Rb3FeO3 (space group C2/m), substitutional Sn impurity at the Fe site (Sn(Fe)), 1 in 6
functional: mBEEF
remark: doubtful: it includes the strain energy of another functional's geometry
energy of substitution: 0.9 eV